Simulation summary

| Formula | Symmetry | Method | Remark | Computed band-gap energy [eV] |
|---|---|---|---|---|
| CsPrMgTe3 | Cmcm | HSE06 | 4f levels left out | 2.27 |